Simulation summary

At the r²SCAN level, Ni₃Ga₃Si₄ [Im-3m, no. 229] shows a net magnetic moment of 0.0 μB per atom.
At the r²SCAN level, CsSc₃Ru₂Sn [I4/mmm, no. 139] (remark: the magnetic order is undecided) shows a largest atomic moment of 0.06 μB, a magnetisation of 0.01 T and a size of the spin polarisation at Fermi level of 3 %.
According to r²SCAN, Sc₂CF [I4₁/amd, no. 141] has a net magnetic moment of 0.0 μB per atom.
At the evGW0 level, ordered CsI₀.₁Cl₀.₉ [P4/mmm, no. 123] shows a calculated band gap of 6.5 eV.
At the r²SCAN level, Heᵢ in SrHf₈C₂N₈ [P2/m, no. 10] shows a change of the cell's net moment with one He atom added of 0.00 μB.
According to HSE, ordered Mg₀.₇₅Zn₀.₂₅Te [I-42m, no. 121] has a calculated least direct gap of 2.94 eV and a calculated band gap with spin-orbit coupling of 2.65 eV.
At the DD-r2SCANH with spin-orbit coupling level, LuAu₃O₆ [P3₁21, no. 152] shows an excess of the least direct gap over the band gap by DD-r2SCANH of 0.02 eV.
At the r2SCAN+rVV10 level, a neutral Te vacancy in Li2Mo3Te4 [P-1] shows a change of the net moment by a vacancy of 0.00 μB.
According to r²SCAN, Co₅Ni₂Pt₅ [P2₁/m, no. 11] has a shear modulus of 91 GPa and a Young's modulus of 239 GPa.
According to r2SCAN, against HSE06's band edges, Hᵢ in Y₃O₄F [Cmc2₁, no. 36] has a formation energy of interstitial H⁺ at the valence-band top, from H2 gas of -2.28 eV.
According to r²SCAN, a TiFeCo₂(110) slab [P4/mmm, no. 123] has a surface energy of 2.4 J/m².
According to r²SCAN, ScHfVAl₃ [R3m, no. 160] has a net magnetic moment of 0.0 μB per atom.
According to HSEsol, Sr₂ZrTiN₄ [P4/nmm, no. 129] has a calculated band gap of 1.6 eV.
According to r²SCAN, Rb₃MgRh₃Sn₃O₁₄ [P1, no. 1] has a largest atomic moment of 0.37 μB and a magnetisation of 0.00 T.
At the HSE level, Tb₇BiO₁₂ [Pa-3, no. 205] (remark: 4f levels left out) shows a calculated band gap of 4.0 eV.
According to r²SCAN, rock-salt TiN [Fm-3m] has a mean surface energy of the equilibrium shape of 1.52 J/m², a flatness of the equilibrium shape of 1, an elongation of the equilibrium shape of 1 and a formation energy of a 5 nm particle of -1.809 eV per atom.